DFT results

[SG4] Ta7Mo, (100) film, approximately 9 Å thick, {110} in cubic notation, with manganese replacing the outermost molybdenum: average DOS within approximately ±0.2 eV of the Fermi level = 1.123 states/eV per atom